formula & space group & system & functional & remark & result \\
\hline
Mg$_{2}$LuAg & F-43m & on the lattice of Mg2LaAg & HSE06 & - & calculated band-gap energy 0.00 eV \\
ZrMoSe$_{3}$Te & P3m1 & - & MS2 & - & density of states within about 0.2 eV of the Fermi energy 0.318 states/eV per atom \\
LaAl3 & Pm-3m & - & PBEsol & - & ħω_p (directional average) 5.551 eV; orientationally averaged ρλ figure of merit 13.21 10⁻¹⁶ Ω m² \\
Ba2OsH6 & Fm-3m & - & HISS & - & calculated band-gap energy 3.58 eV \\
Hf$_{2}$Ti$_{2}$Al$_{3}$ & P6/mmm & - & r2SCAN+rVV10 & - & volume per atom 17.4 Å^3/atom \\
MgCd$_{2}$WO$_{6}$ & R3 & at 7.5 GPa & r2SCAN & - & volume per atom 11.1 Å^3/atom \\
Ti6Mn3Al2Tl & Cmmm & - & PBEsol & - & density of states within about 0.4 eV of the Fermi energy 0.571 states/eV per atom; Voigt–Reuss–Hill shear modulus 65.22 GPa; Hill-averaged Young's modulus 170.6 GPa; isotropic Poisson ratio (VRH) 0.308; longitudinal sound speed in the polycrystalline material 5.947 km/s; polycrystalline transverse sound velocity 3.134 km/s \\
Nb$_{2}$Cu & P4/nmm & - & PBEsol & - & volume per atom 15.7 Å^3/atom \\
MgMn$_{6}$Se$_{5}$Te$_{2}$ & R3m & - & HSE06 & not the ground state & calculated band-gap energy 1.05 eV \\
ZnBi$_{2}$SnO$_{6}$ & R3 & - & r2SCAN & - & density 8.583 g/cm³; ⟨d$_{NN}$⟩ 2.077 Å; unit-cell edge length a 5.726 Å; mean distance between the tin site and the 6 closest atoms 2.079 Å \\
MgZn4SSe4 & I-4m2 & +1% uniaxial strain along [001] & HSE06 & - & calculated min. direct gap 2.656 eV; E(ε) − E(0) 0.349 meV atom⁻¹; axial stress under uniaxial loading (tensile positive) 0.491 GPa \\
MgIr2Sn2 & P-3m1 & - & PBEsol & - & density of states within about 0.2 eV of the Fermi energy 0.403 states/eV per atom; Voigt–Reuss–Hill shear modulus 58.41 GPa; Hill-averaged Young's modulus 153.8 GPa; elastic constant C$_{11}$ 199.4 GPa; elastic constant C$_{12}$ 99.30 GPa; elastic constant C$_{13}$ 94.66 GPa \\